LAK on r²SCAN geometries gives a Ga atom (neighbours O at 1.82, 1.85, 1.86 and 1.91 Å; nearest metal In at 3.04 Å; 2.4 Å from the defect) at interstitial H (charge 0; as H on metal; nearest metals Zn at 1.7 Å, Ga at 2.4 Å, Zn at 2.5 Å, Ga at 2.8 Å and In at 3.0 Å) in a-InGaZnO4 model prepared by cooling at 270 K/ps (remark: a learned potential made the glass; the structure isn't a minimum in HSE06; this form is never the stable one in HSE06) a N_s↑ − N_s↓ in the atom's PAW sphere of -0.003 electrons, a p-projected spin density integrated over the atomic PAW sphere of -0.003 electrons and a spin-up minus spin-down d occupation in the atom's PAW sphere of 0.002 electrons.

rev-vdW-DF2 predicts that MoBr2 on the (321) surface of molybdenum (remark: this method missed its lab check; some starts fell apart, so it may be short-lived) has a formation energy, ΔE_form, using solid Mo, HBr gas and H2 gas as references of -4.31 eV.

rev-vdW-DF2 gives an ordered monolayer of the carboxylic acid C7H6O2 (R-COOH → RCOO* + H*, R = phenyl, H* on a surface anion) on adsorbate-free monoclinic WO3(001) surface (3.69 molecules per nm², 2 per cell) (remark: not checked against measurements; protons moved, so the layer isn't quite the equation's product) a monolayer formation energy per molecule from the uncoated substrate and the vapor (negative values favorable) of -1.52 eV and an area-normalized reaction energy with respect to the uncoated substrate and the vapor (negative values favorable) of -5.6 eV/nm².

r²SCAN with HSE06 band edges predicts that a W atom occupying an Al lattice site in Al7ScN8 in No. 8 (an ordered alloy, on the 2a site with 4 N neighbours at a mean 1.91 Å) (remark: spin-orbit coupling matters here, and is left out; less sure for a partly filled d or f shell; the host's gap may be too narrow) has a (1-/2-) thermodynamic transition level above the valence band edge of 4.86 eV and a (1-/2-) thermodynamic transition level below the conduction band edge of 0.49 eV.